Computed values

At the r2SCAN level, LiN in R-3m, no. 166 shows a D_calc of 1.58 g/cc, a ΔE vs. competing phases of 91 meV/atom and an E_coh per atom of 3.48 eV/atom.

At the HSE06 level, distorted-rutile NbO2 in I4_1/a, no. 88 shows a theoretical min. direct gap of 1.65 eV.

At the r2SCAN, of the electrons alone, at long wavelengths level, CsBe4(BO3)3 in Pnma, no. 62 shows a refractive index n of 1.613 and a birefringence of 0.043.

At the r2SCAN level, K3TbCl6 in R3 shows a hydrostatic piezoelectric coefficient dh of 6.2 pC/N, an algebraically smallest principal piezoelectric strain constant under a polar-axis field of -4.1 pC/N, a largest shear piezoelectric strain constant of 14.4 pC/N and a maximum thickness-shear electromechanical coupling coefficient k² of 2.1 %.